r²SCAN+rVV10 predicts that ReTl₂Cl₄F₂ in C2/m, no. 12 has a mean electron mass of 5.90 m_e.

DFT (r2SCAN) gives Pu₂LiKO₄ in Cmcm, no. 63 a mean electron mass of 2.00 m_e.